First-principles data

We ran r²SCAN on TiC2O6 [P21/c, monoclinic] and found that its electronic dielectric permittivity ε_el (r2SCAN meta-GGA) is 3.95.